Computed values

1. a-InGaZnO4 at a low density of 5.24 g/cm³, metal with the most spin at an O vacancy holding one H (charge 0; with one electron trapped on metals): HSE06 on r2SCAN geometries (remark: not checked against measurements; a learned potential made the glass; this method's Ga and In couplings were 30 to 70% too small in two measured radicals; the isotropic part lacks core polarization; such forms are almost never the stable ones; some sites may ionize in a larger cell) isotropic ¹¹⁵In hyperfine coupling (mean over 8 sites where that is In) 5178 MHz, isotropic part of the ¹¹⁵In hyperfine tensor (lowest across 8 sites where the atom concerned is In) 2823 MHz, A_iso(¹¹⁵In) (max. of 8 sites where that metal is In) 7227 MHz, scatter (1σ) of the isotropic ¹¹⁵In hyperfine coupling (over 8 sites where that is In) 1560 MHz
2. SiO2 (amorphous, F coverage 4.1 nm⁻²), etch step (*O)2SiF2 + HF(g) + H2O(g) → (*O)SiF3 + *OH + H2O(g) (HF breaking the Si-O back bond, with H2O as the proton's relay), cleavage of the 1.61 Å bond of the Si initially coordinated by F at 1.56 and 1.58 Å and O at 1.60 and 1.61 Å, cell area 1.45 nm²: transition-state theory on r2SCAN+rVV10 (remark: this method missed its lab check on barriers; one patch of a glass that a learned potential made; one site of one small amorphous model; the products lie above the transition state; the surface is metastable, as it has a lower form) log10(k/s⁻¹) for barrier crossing from the adsorbed state at 25 °C 4.3, log10(k/s⁻¹) for barrier crossing from the adsorbed state at 250 °C 7.0, log10(k/s⁻¹) for barrier crossing from the adsorbed state at 600 °C 8.3